Q: What does r2SCAN meta-GGA give for InAlO3 [R3m] (at 12 GPa)?
A: The relative change in volume ΔV/V0 is -5.045 %.

Task: estimate the r2SCAN meta-GGA result for HfTa2W3C6 [P4/mmm].
Answer: V/N 10.9 Å³ per atom

Task: estimate the HSE06 hybrid DFT result for Lu3AgO6 [P-1].
Answer: calculated minimum direct band gap 2.663 eV

Q: What does SCAN give for fluorite-type PtAl2?
A: The density of states within about 0.2 eV of the Fermi energy is 0.372 states/eV per atom and the ⟨vF⟩ is 10.46 10⁵ m/s.